Formula  Theory  Remark  Co-C separation at the saddle point for the dissociating bond [Å]  d(C–H) at the transition state for the incipient bond [Å]  Imaginary frequency of the transition state (magnitude, rigid slab) [cm-1]  net QTAIM charge on the adsorbate in the transition state [e]  ZPE difference between transition state and initial state [eV]
Co(CH2CHCH2)* + H* → Co* + CH3CHCH2* over the Al/Co-terminated CoAl (110) surface  rev-vdW-DF2  the program warned about an electronic state  2.07  1.55  925  -0.70  -0.07